Simulation summary

compound  case  functional  remark  result
C on O's site in a stack of amorphous Al$_{2}$O$_{3}$ between Mo(110) electrodes  3-fold Al-coordinated site in a-Al$_{2}$O$_{3}$, 7.9 Å from the electrode's outermost plane at interface 1, 8.9×10¹³ cm⁻²  HSE  one site in one model; includes another atom's leaving its site  charge state of the defect when the electrode sets the Fermi level 1 e; defect-to-electrode electron transfer (Bader charge analysis) 0.31; d$_{min}$ of the C atom (bond to O) 1.46 Å; Bader charge on C -0.95 e
C on O's site in a stack of amorphous SiO2 between Mo(110) electrodes with 1.8 more O per nm²  9.0 Å from the electrode's outer plane at interface 1, in the amorphous SiO2, at a site bonded to 2 Si, 8.9×10¹³ per cm²  LAK  one site in one model  charge state of the defect when the electrode sets the Fermi level 0.00 e; defect-to-electrode electron transfer (Bader charge analysis) -0.05; Bader charge on C -1.58 e
H_O in a stack of (001)-oriented m-HfO$_{2}$ between (001)-oriented Ti$_{3}$AlC electrodes  in monoclinic HfO$_{2}$, 8.7 Å from the outermost electrode layer at interface 1, site with 3 Hf nearest neighbours, areal density 7.5×10¹³ cm⁻²  r²SCAN  one site in one model  charge state of the defect when the electrode sets the Fermi level 1 e; defect-to-electrode electron transfer (Bader charge analysis) 0.11; Bader charge on H -0.64 e; d$_{min}$ of the H atom (bond to Hf) 2.12 Å
interstitial H in a stack of orthorhombic Hf0.5Zr0.5O2 between W(001) electrodes with 6.0 more O per nm²  8.5 Å from the electrode's outer plane at interface 2, in the orthorhombic Hf0.5Zr0.5O2, 7.5×10¹³ per cm²  LAK  one site in one model  charge state of the defect when the electrode sets the Fermi level 1 e; defect-to-electrode electron transfer (Bader charge analysis) 0.39; Bader charge on H 0.56 e
Al_Si in an amorphous-SiO$_{2}$ stack between Ru(0001) electrodes carrying 1.1×10¹⁴ additional O per cm²  4-fold O-coordinated site in a-SiO$_{2}$, 10.3 Å from the electrode's outermost plane at interface 1, 10.5×10¹³ cm⁻²  HSE  one site in one model; includes a false magnetism of the electrode  charge state of the defect when the electrode sets the Fermi level -1 e; defect-to-electrode electron transfer (Bader charge analysis) -0.55; d$_{min}$ of the Al atom (bond to O) 1.7 Å; Bader charge on Al 2.58 e
H on O's site in a stack of monoclinic HfO2(010) between Mo(110) electrodes with 5.6 more O per nm²  9.8 Å from the electrode's outer plane at interface 1, in the monoclinic HfO2, at a site bonded to 3 Hf, 9.4×10¹³ per cm²  LAK  one site in one model  charge state of the defect when the electrode sets the Fermi level 1 e; defect-to-electrode electron transfer (Bader charge analysis) 0.39; Bader charge on H -0.66 e
O vacancy in a stack of amorphous HfO$_{2}$ sandwiched between TiN(001) electrodes  3-fold Hf-coordinated site in a-HfO$_{2}$, 7.2 Å from the electrode's outermost plane at interface 2, 8.6×10¹³ cm⁻²  r²SCAN  one site in one model; only metastable here; another charge is nearly as low  charge state of the defect when the electrode sets the Fermi level 1 e; defect-to-electrode electron transfer (Bader charge analysis) 0.46; minimum Hf–Hf separation across the vacancy 3.24 Å
V_O in TaN(001)/a-HfO$_{2}$/TaN(001) with 4.8×10¹⁴ cm⁻² extra O  3-fold Hf-coordinated site in a-HfO$_{2}$, 8.1 Å from the electrode's outermost plane at interface 2, 8.0×10¹³ cm⁻²  r²SCAN  one site in one model; only metastable here; another charge is nearly as low  charge state of the defect when the electrode sets the Fermi level 0.00 e; defect-to-electrode electron transfer (Bader charge analysis) -0.03; minimum Hf–Hf separation across the vacancy 3.32 Å
Al on Zr's site in a stack of orthorhombic Hf0.5Zr0.5O2 between TiN(111) electrodes with 5.6 more O per nm²  5.4 Å from the electrode's outer plane at interface 1, in the orthorhombic Hf0.5Zr0.5O2, at a site bonded to 7 O, 6.3×10¹³ per cm²  r²SCAN  one site in one model; the oxide holds a little charge at the Fermi level  charge state of the defect when the electrode sets the Fermi level -1 e
an O vacancy in a stack of amorphous Ta2O5 between TiN(001) electrodes with 5.2 more O per nm²  8.4 Å from the electrode's outer plane at interface 2, in the amorphous Ta2O5, at a site bonded to 3 Ta, 8.6×10¹³ per cm²  LAK  one site in one model  charge state of the defect when the electrode sets the Fermi level 2 e; defect-to-electrode electron transfer (Bader charge analysis) 0.59
V_O in TiN(001)/a-ZrO$_{2}$/TiN(001) with 5.2×10¹⁴ cm⁻² extra O  3-fold Zr-coordinated site in a-ZrO$_{2}$, 6.0 Å from the electrode's outermost plane at interface 1, 8.6×10¹³ cm⁻²  HSE  one site in one model; the defect moves or rebonds away from this site; includes another atom's leaving its site  charge state of the defect when the electrode sets the Fermi level 2 e; defect-to-electrode electron transfer (Bader charge analysis) 0.83; minimum Zr–Zr separation across the vacancy 3.36 Å
O vacancy in a stack of amorphous Al$_{2}$O$_{3}$ sandwiched between TiN(001) electrodes  3-fold Al-coordinated site in a-Al$_{2}$O$_{3}$, 8.7 Å from the electrode's outermost plane at interface 2, 8.6×10¹³ cm⁻²  LAK  one site in one model  charge state of the defect when the electrode sets the Fermi level 0.00 e; defect-to-electrode electron transfer (Bader charge analysis) 0.00
interstitial O in a stack of amorphous HfO2 between W(110) electrodes with 6.2 more O per nm²  8.5 Å from the electrode's outer plane at interface 1, in the amorphous HfO2, 8.8×10¹³ per cm²  r²SCAN  one site in one model  charge state of the defect when the electrode sets the Fermi level -2 e; defect-to-electrode electron transfer (Bader charge analysis) -0.77; Bader charge on O -1.34 e; d$_{min}$ of the O atom (bond to Hf) 2.07 Å
vacant O site in a stack of non-crystalline HfO$_{2}$ between Pt(111) contacts  3-fold Hf-coordinated site in a-HfO$_{2}$, 5.6 Å from the electrode's outermost plane at interface 1, 9.9×10¹³ cm⁻²  LAK  one site in one model; only metastable here; run without spin  charge state of the defect when the electrode sets the Fermi level 2 e; defect-to-electrode electron transfer (Bader charge analysis) 0.93
H_i defect in an MIM stack, Pt(111)/a-SiO$_{2}$/Pt(111)  10.4 Å from the electrode's outermost atomic layer at interface 1, in the amorphous SiO$_{2}$, 9.9×10¹³ cm⁻²  LAK  one site in one model; includes a false magnetism of the electrode  charge state of the defect when the electrode sets the Fermi level 1 e; defect-to-electrode electron transfer (Bader charge analysis) 0.59; Bader charge on H 0.66 e
an O vacancy in a stack of amorphous HfO2 and amorphous SiO2 between TiN(001) electrodes with 1.7 more O per nm²  9.1 Å from the electrode's outer plane at interface 1 (with the amorphous HfO2) and 3.2 Å from the boundary between the oxides, in the amorphous HfO2, at a site bonded to 4 Hf, 8.6×10¹³ per cm²  LAK  one site in one model  charge state of the defect when the electrode sets the Fermi level 0.00 e; defect-to-electrode electron transfer (Bader charge analysis) 0.03